First-principles data

Within phonons alone in r2SCAN, at 300 K, tetragonal La₃Ru₂P₂O₄ (I4/mmm) (spin-orbit: if heavy) is found to have a r2SCAN electron-phonon resistivity at 300 K, SOC-corrected where applicable of 30.68 uOhm cm and a conduction-electron mean free path at 300 K calculated with r2SCAN plus any correction for spin-orbit interaction of 12.6 nm.
tetragonal NiCu₃Zn₂ (P4/mmm) (spin-orbit: if heavy) was studied in phonons alone in r2SCAN, at 300 K, where its r2SCAN electron-phonon resistivity at 300 K, SOC-corrected where applicable equals 3.42 uOhm cm and its conduction-electron mean free path at 300 K calculated with r2SCAN plus any correction for spin-orbit interaction equals 27.9 nm.
hexagonal CsHf₃Bi₄Sb (P6/mmm) (spin-orbit: if heavy) was studied in the Boltzmann equation for a metal (on r2SCAN's electron-phonon coupling, with PBEsol's spin-orbit correction), where its r2SCAN electron-phonon resistivity at 300 K, SOC-corrected where applicable equals 57.42 uOhm cm, its phonon-limited resistivity along the most conductive direction at 300 K equals 38.64 uOhm cm, its ratio of the largest to the smallest principal resistivity equals 52.87, its conduction-electron mean free path at 300 K calculated with r2SCAN plus any correction for spin-orbit interaction equals 4.4 nm, its electron transport relaxation time τtr at 300 K (Drude model, r2SCAN, incl. any SOC correction) equals 7.6 fs and its electrical resistivity of a square nanowire 8 nm wide at 300 K (r2SCAN, with any SOC correction) equals 49.2 uOhm cm.
rhombohedral nickel(II) telluride (NiTe) (R3m) (spin-orbit: if heavy) was studied in the Boltzmann equation for a metal (on r2SCAN's electron-phonon coupling, with PBEsol's spin-orbit correction), where its r2SCAN electron-phonon resistivity at 300 K, SOC-corrected where applicable equals 25.46 uOhm cm, its r2SCAN electron-phonon resistivity at 300 K in the lowest-resistivity direction, including any SOC correction equals 13.40 uOhm cm, its ρ_max/ρ_min over directions (r2SCAN, SOC-corrected where applicable) equals 3.45, its conduction-electron mean free path at 300 K calculated with r2SCAN plus any correction for spin-orbit interaction equals 7.2 nm, its Drude relaxation time at 300 K equals 14.7 fs and its electrical resistivity of a square nanowire 8 nm wide at 300 K (r2SCAN, with any SOC correction) equals 21.5 uOhm cm.
Within the Boltzmann equation for a metal (on r2SCAN's electron-phonon coupling, with PBEsol's spin-orbit correction), orthorhombic WRhPt (Imm2) (spin-orbit: if heavy) is found to have a r2SCAN electron-phonon resistivity at 300 K, SOC-corrected where applicable of 13.39 uOhm cm, a r2SCAN electron-phonon resistivity at 300 K in the lowest-resistivity direction, including any SOC correction of 7.77 uOhm cm, a ρ_max/ρ_min over directions (r2SCAN, SOC-corrected where applicable) of 4.23, a conduction-electron mean free path at 300 K calculated with r2SCAN plus any correction for spin-orbit interaction of 7.7 nm, an electron transport relaxation time τtr at 300 K (Drude model, r2SCAN, incl. any SOC correction) of 9.4 fs and an electrical resistivity of a square nanowire 8 nm wide at 300 K of 11.8 uOhm cm.
Within the Boltzmann equation for a metal (on r2SCAN's electron-phonon coupling, with PBEsol's spin-orbit correction), hexagonal CsHf₃Bi₄Te (P6/mmm) (spin-orbit: if heavy) is found to have a r2SCAN electron-phonon resistivity at 300 K, SOC-corrected where applicable of 76.24 uOhm cm, a phonon-limited resistivity along the most conductive direction at 300 K of 51.14 uOhm cm, a ratio of the largest to the smallest principal resistivity of 80.43, a conduction-electron mean free path at 300 K calculated with r2SCAN plus any correction for spin-orbit interaction of 4.1 nm, an electron transport relaxation time τtr at 300 K (Drude model, r2SCAN, incl. any SOC correction) of 7.3 fs and an electrical resistivity of a square nanowire 8 nm wide at 300 K (r2SCAN, with any SOC correction) of 66.4 uOhm cm.
Within phonons alone in r2SCAN, at 300 K, gamma-MoC (P-6m2) (spin-orbit: if heavy) is found to have a r2SCAN electron-phonon resistivity at 300 K, SOC-corrected where applicable of 8.43 uOhm cm and an electron λ_mfp(300 K) of 22.5 nm.
hexagonal Sr₉O₇ (P6̄m2) (spin-orbit: if heavy) was studied in phonons alone in r2SCAN, at 300 K, where its r2SCAN electron-phonon resistivity at 300 K, SOC-corrected where applicable equals 67.55 uOhm cm and its conduction-electron mean free path at 300 K calculated with r2SCAN plus any correction for spin-orbit interaction equals 13.7 nm.
Within the Boltzmann equation for a metal (on r2SCAN's electron-phonon coupling, with PBEsol's spin-orbit correction), tetragonal Lu₄SiSe₃ (I4/mmm) (spin-orbit: if heavy) is found to have a r2SCAN electron-phonon resistivity at 300 K, SOC-corrected where applicable of 21.17 uOhm cm, a r2SCAN electron-phonon resistivity at 300 K in the lowest-resistivity direction, including any SOC correction of 18.70 uOhm cm, a ρ_max/ρ_min over directions (r2SCAN, SOC-corrected where applicable) of 1.54, a conduction-electron mean free path at 300 K calculated with r2SCAN plus any correction for spin-orbit interaction of 8.9 nm, a Drude relaxation time at 300 K of 10.9 fs and an electrical resistivity of a square nanowire 8 nm wide at 300 K (r2SCAN, with any SOC correction) of 31.4 uOhm cm.
tetragonal pentatitanium trisilicide (Ti₅Si₃) (I4/mcm) (spin-orbit: if heavy) was studied in phonons alone in r2SCAN, at 300 K, where its r2SCAN electron-phonon resistivity at 300 K, SOC-corrected where applicable equals 69.42 uOhm cm and its conduction-electron mean free path at 300 K calculated with r2SCAN plus any correction for spin-orbit interaction equals 3.4 nm.
tetragonal CuBeSe₂ (P4̄m2) (spin-orbit: if heavy) was studied in phonons alone in r2SCAN, at 300 K, where its r2SCAN electron-phonon resistivity at 300 K, SOC-corrected where applicable equals 33.75 uOhm cm and its conduction-electron mean free path at 300 K calculated with r2SCAN plus any correction for spin-orbit interaction equals 6.3 nm.
tetragonal Sc₂SbTe (P4/mmm) (spin-orbit: if heavy) was studied in the Boltzmann equation for a metal (on r2SCAN's electron-phonon coupling, with PBEsol's spin-orbit correction), where its r2SCAN electron-phonon resistivity at 300 K, SOC-corrected where applicable equals 26.41 uOhm cm, its r2SCAN electron-phonon resistivity at 300 K in the lowest-resistivity direction, including any SOC correction equals 24.13 uOhm cm, its ρ_max/ρ_min over directions (r2SCAN, SOC-corrected where applicable) equals 1.15, its conduction-electron mean free path at 300 K calculated with r2SCAN plus any correction for spin-orbit interaction equals 6.8 nm, its Drude relaxation time at 300 K equals 10.9 fs and its electrical resistivity of a square nanowire 8 nm wide at 300 K (r2SCAN, with any SOC correction) equals 35.3 uOhm cm.
hexagonal Nb₃Re₂N₄ (P6₃/mmc) (spin-orbit: if heavy) was studied in the Boltzmann equation for a metal (on r2SCAN's electron-phonon coupling, with PBEsol's spin-orbit correction), where its r2SCAN electron-phonon resistivity at 300 K, SOC-corrected where applicable equals 34.54 uOhm cm, its r2SCAN electron-phonon resistivity at 300 K in the lowest-resistivity direction, including any SOC correction equals 29.62 uOhm cm, its ρ_max/ρ_min over directions (r2SCAN, SOC-corrected where applicable) equals 1.74, its conduction-electron mean free path at 300 K calculated with r2SCAN plus any correction for spin-orbit interaction equals 9.9 nm, its Drude relaxation time at 300 K equals 16.8 fs and its electrical resistivity of a square nanowire 8 nm wide at 300 K (r2SCAN, with any SOC correction) equals 47.7 uOhm cm.
Within phonons alone in r2SCAN, at 300 K, trigonal Ti₂Mo₉Tc (P3̄m1) (spin-orbit: if heavy) is found to have a r2SCAN electron-phonon resistivity at 300 K, SOC-corrected where applicable of 7.26 uOhm cm and a conduction-electron mean free path at 300 K calculated with r2SCAN plus any correction for spin-orbit interaction of 13.8 nm.
Within phonons alone in r2SCAN, at 300 K, hexagonal LiRu₇Rh₄ (P6̄m2) (spin-orbit: if heavy) is found to have a r2SCAN electron-phonon resistivity at 300 K, SOC-corrected where applicable of 10.74 uOhm cm and a conduction-electron mean free path at 300 K calculated with r2SCAN plus any correction for spin-orbit interaction of 6.6 nm.
Within phonons alone in r2SCAN, at 300 K, tetragonal Mg₂AgIn (P4/mmm) (spin-orbit: if heavy) is found to have a r2SCAN electron-phonon resistivity at 300 K, SOC-corrected where applicable of 8.24 uOhm cm and a conduction-electron mean free path at 300 K calculated with r2SCAN plus any correction for spin-orbit interaction of 13.5 nm.
Within phonons alone in r2SCAN, at 300 K, orthorhombic Mo₂RuAl₄B₂ (Cmmm) (spin-orbit: if heavy) is found to have a r2SCAN electron-phonon resistivity at 300 K, SOC-corrected where applicable of 35.36 uOhm cm and a conduction-electron mean free path at 300 K calculated with r2SCAN plus any correction for spin-orbit interaction of 10.5 nm.
Within the Boltzmann equation for a metal (on r2SCAN's electron-phonon coupling, with PBEsol's spin-orbit correction), cubic OsIr₃Al₄ (Im3̄m) (spin-orbit: if heavy) is found to have a r2SCAN electron-phonon resistivity at 300 K, SOC-corrected where applicable of 2.34 uOhm cm, a r2SCAN electron-phonon resistivity at 300 K in the lowest-resistivity direction, including any SOC correction of 2.34 uOhm cm, a ρ_max/ρ_min over directions (r2SCAN, SOC-corrected where applicable) of 1.00, a conduction-electron mean free path at 300 K calculated with r2SCAN plus any correction for spin-orbit interaction of 76.3 nm, an electron transport relaxation time τtr at 300 K (Drude model, r2SCAN, incl. any SOC correction) of 69.5 fs and an electrical resistivity of a square nanowire 8 nm wide at 300 K (r2SCAN, with any SOC correction) of 21.6 uOhm cm.
Within phonons alone in r2SCAN, at 300 K, orthorhombic Mo₃GeSi₅ (Fmm2) (spin-orbit: if heavy) is found to have a r2SCAN electron-phonon resistivity at 300 K, SOC-corrected where applicable of 15.62 uOhm cm and a conduction-electron mean free path at 300 K calculated with r2SCAN plus any correction for spin-orbit interaction of 41.0 nm.
cubic Sc₃AlN (Pm3̄m) (spin-orbit: if heavy) was studied in phonons alone in r2SCAN, at 300 K, where its r2SCAN electron-phonon resistivity at 300 K, SOC-corrected where applicable equals 22.53 uOhm cm and its conduction-electron mean free path at 300 K calculated with r2SCAN plus any correction for spin-orbit interaction equals 8.8 nm.
Within phonons alone in r2SCAN, at 300 K, rhombohedral Co₃Ni₄CuSi₁₆ (R3̄m) (spin-orbit: if heavy) is found to have a r2SCAN electron-phonon resistivity at 300 K, SOC-corrected where applicable of 9.81 uOhm cm and an electron λ_mfp(300 K) of 25.1 nm.
Within phonons alone in r2SCAN, at 300 K, cubic Sc₄As₃Se (Pm3̄m) (spin-orbit: if heavy) is found to have a r2SCAN electron-phonon resistivity at 300 K, SOC-corrected where applicable of 18.18 uOhm cm and a conduction-electron mean free path at 300 K calculated with r2SCAN plus any correction for spin-orbit interaction of 13.7 nm.
cubic CaRhH₃ (Pm3̄m) (spin-orbit: if heavy) was studied in phonons alone in r2SCAN, at 300 K, where its r2SCAN electron-phonon resistivity at 300 K, SOC-corrected where applicable equals 1.93 uOhm cm and its conduction-electron mean free path at 300 K calculated with r2SCAN plus any correction for spin-orbit interaction equals 69.0 nm.
orthorhombic Ti₃AlN (Cmcm) (spin-orbit: if heavy) was studied in phonons alone in r2SCAN, at 300 K, where its r2SCAN electron-phonon resistivity at 300 K, SOC-corrected where applicable equals 30.16 uOhm cm and its conduction-electron mean free path at 300 K calculated with r2SCAN plus any correction for spin-orbit interaction equals 5.0 nm.
Within phonons alone in r2SCAN, at 300 K, orthorhombic Ti₂NiAl₄Si (Pmmm) (spin-orbit: if heavy) is found to have a r2SCAN electron-phonon resistivity at 300 K, SOC-corrected where applicable of 17.75 uOhm cm and a conduction-electron mean free path at 300 K calculated with r2SCAN plus any correction for spin-orbit interaction of 9.8 nm.
hexagonal Sc₂SiBSe (P6̄m2) (spin-orbit: if heavy) was studied in phonons alone in r2SCAN, at 300 K, where its r2SCAN electron-phonon resistivity at 300 K, SOC-corrected where applicable equals 19.79 uOhm cm and its conduction-electron mean free path at 300 K calculated with r2SCAN plus any correction for spin-orbit interaction equals 9.0 nm.
tetragonal Zr₂Ga (I4/mcm) (spin-orbit: if heavy) was studied in phonons alone in r2SCAN, at 300 K, where its r2SCAN electron-phonon resistivity at 300 K, SOC-corrected where applicable equals 38.72 uOhm cm and its conduction-electron mean free path at 300 K calculated with r2SCAN plus any correction for spin-orbit interaction equals 3.4 nm.
Pd6AuSb (Fm-3m) (spin-orbit: if heavy) was studied in the Boltzmann equation for a metal (on r2SCAN's electron-phonon coupling, with PBEsol's spin-orbit correction), where its r2SCAN electron-phonon resistivity at 300 K, SOC-corrected where applicable equals 25.09 uOhm cm, its r2SCAN electron-phonon resistivity at 300 K in the lowest-resistivity direction, including any SOC correction equals 25.09 uOhm cm, its ρ_max/ρ_min over directions (r2SCAN, SOC-corrected where applicable) equals 1.00, its conduction-electron mean free path at 300 K calculated with r2SCAN plus any correction for spin-orbit interaction equals 13.5 nm, its electron transport relaxation time τtr at 300 K (Drude model, r2SCAN, incl. any SOC correction) equals 25.8 fs and its electrical resistivity of a square nanowire 8 nm wide at 300 K (r2SCAN, with any SOC correction) equals 54.8 uOhm cm.
tetragonal HfPd₄Al (I4/mmm) (spin-orbit: if heavy) was studied in the Boltzmann equation for a metal (on r2SCAN's electron-phonon coupling, with PBEsol's spin-orbit correction), where its r2SCAN electron-phonon resistivity at 300 K, SOC-corrected where applicable equals 16.01 uOhm cm, its phonon-limited resistivity along the most conductive direction at 300 K equals 12.94 uOhm cm, its ratio of the largest to the smallest principal resistivity equals 2.36, its conduction-electron mean free path at 300 K calculated with r2SCAN plus any correction for spin-orbit interaction equals 23.2 nm, its electron transport relaxation time τtr at 300 K (Drude model, r2SCAN, incl. any SOC correction) equals 29.5 fs and its electrical resistivity of a square nanowire 8 nm wide at 300 K (r2SCAN, with any SOC correction) equals 24.8 uOhm cm.
orthorhombic ScNb₂GeC (Cmcm) (spin-orbit: if heavy) was studied in phonons alone in r2SCAN, at 300 K, where its r2SCAN electron-phonon resistivity at 300 K, SOC-corrected where applicable equals 37.80 uOhm cm and its conduction-electron mean free path at 300 K calculated with r2SCAN plus any correction for spin-orbit interaction equals 4.8 nm.
MgMo2N3 (P63/mmc) (spin-orbit: if heavy) was studied in phonons alone in r2SCAN, at 300 K, where its r2SCAN electron-phonon resistivity at 300 K, SOC-corrected where applicable equals 28.44 uOhm cm and its conduction-electron mean free path at 300 K calculated with r2SCAN plus any correction for spin-orbit interaction equals 6.7 nm.
Within phonons alone in r2SCAN, at 300 K, tetragonal YB₂C₂ (P4/mbm) (spin-orbit: if heavy) is found to have a r2SCAN electron-phonon resistivity at 300 K, SOC-corrected where applicable of 16.88 uOhm cm and a conduction-electron mean free path at 300 K calculated with r2SCAN plus any correction for spin-orbit interaction of 9.9 nm.